learned potential, on a structure that it relaxed and DFT didn't run on NiCo₄Zr₅(010) surface (Cmcm), slab: large finished: adsorption energy of O by a learned potential, on a structure that it relaxed and DFT didn't = -2.23 eV
learned potential, on a structure that it relaxed and DFT didn't run on Be2GeSiP4 (I-4), (100) surface finished: adsorption energy of O by a learned potential, on a structure that it relaxed and DFT didn't = -1.81 eV, adsorption energy of S by a learned potential, on a structure that it relaxed and DFT didn't = -2.08 eV, adsorption energy of OH by a learned potential, on a structure that it relaxed and DFT didn't = -1.84 eV, adsorption energy of SH by a learned potential, on a structure that it relaxed and DFT didn't = -1.61 eV
learned potential, on a structure that it relaxed and DFT didn't run on GaFeMn(210) surface (Pnma), slab: large finished: adsorption energy of O by a learned potential, on a structure that it relaxed and DFT didn't = -0.602 eV